Computed values

tetragonal InLi2Sb (P4/mmm), biaxially strained by +2.4% in the (001) plane, cell otherwise fixed
functional: DFT-PBEsol
remark: doubtful: the k-mesh, or the interpolation on it, may be too coarse
average nearest-neighbour interatomic distance: 2.986 Å
d_min(Sb–first shell): 2.974 Å
first-shell Sb bond distance (max.): 2.974 Å

MgP2S6Sn, free-standing 2D crystal, strained -0.8% along both in-plane axes
functional: DFT (r2SCAN)
average nearest-neighbour interatomic distance: 2.176 Å
vertical height h between the lowest and highest atoms: 3.371 Å
d_min(S–first shell): 2.027 Å
first-shell S bond distance (max.): 2.027 Å

monoclinic AlB5GaInN8 (Pm), biaxially strained by -2.25% in the (001) plane, cell otherwise fixed
functional: DFT-PBEsol
average nearest-neighbour interatomic distance: 1.604 Å
d_min(N–first shell): 1.440 Å
first-shell N bond distance (max.): 1.869 Å

monoclinic SSeSn (C2/m), [010] axis strained by +2%, remaining dimensions unchanged
functional: PBE+D3(BJ)
average nearest-neighbour interatomic distance: 2.633 Å
d_min(Se–first shell): 2.700 Å
first-shell Se bond distance (max.): 2.721 Å

orthorhombic Cl2O2TiZn (Pmm2), lattice fixed to that of CdTiO2Cl2
functional: PBE+D3(BJ)
average nearest-neighbour interatomic distance: 2.110 Å
mean bond length between the Zn site and its 6 nearest neighbours: 2.286 Å

GaAl2P2As (Imm2), +4.5% shear strain between [001] and [100]
functional: DFT-PBEsol
average nearest-neighbour interatomic distance: 2.368 Å
d_min(P–first shell): 2.357 Å
first-shell P bond distance (max.): 2.398 Å

monoclinic Hg2Te3Zn (C2), biaxially strained by +2% in the (001) plane, cell otherwise fixed
functional: DFT-PBE
average nearest-neighbour interatomic distance: 2.717 Å
d_min(Zn–first shell): 2.702 Å
first-shell Zn bond distance (max.): 2.797 Å

ordered SnS0.5Se0.5, free-standing 2D crystal
functional: DFT-PBEsol
average nearest-neighbour interatomic distance: 2.624 Å
vertical height h between the lowest and highest atoms: 2.764 Å
a-axis length: 4.128 Å
b lattice parameter: 4.221 Å
mean bond length between the Sn site and its 3 nearest neighbours: 2.752 Å

ScAlP2 (R-3m), on the lattice of ScAlAs2
functional: DFT-PBE
average nearest-neighbour interatomic distance: 2.669 Å
mean bond length between the P site and its 6 nearest neighbours: 2.702 Å

HfSSe, free-standing 2D crystal
functional: DFT (r2SCAN)
average nearest-neighbour interatomic distance: 2.578 Å
vertical height h between the lowest and highest atoms: 3.163 Å
a-axis length: 3.703 Å
b lattice parameter: 6.405 Å
mean bond length between the Hf site and its 6 nearest neighbours: 2.605 Å

VNbCSi (R3m), on the lattice of TiNbCSi
functional: DFT-PBE
average nearest-neighbour interatomic distance: 2.263 Å
mean bond length between the V site and its 3 nearest neighbours: 2.052 Å

cubic CdCs2FeGe6N6 (Fm-3m)
functional: DFT-PBE
remark: doubtful
average nearest-neighbour interatomic distance: 2.095 Å
avg. 1NN shell distance (Ge site): 1.657 Å